First-principles data

The Mn interstitial in 3C-silicon carbide (charge +1, defect conc. 1E20 cm-3, w/o free-carrier scattering) was studied in HSE06 (partly with r2SCAN force constants) + T-matrix and Boltzmann transport (remark: the same calculation in r2SCAN missed its lab check on dopants that give free carriers; the defect's scattering is probably a little low; may not be converged in the phonon mesh), where its k_L (T = 200 K) equals 395 W/m-K, its k_L (T = 400 K) equals 211 W/m-K and its k_L (T = 600 K) equals 149 W/m-K.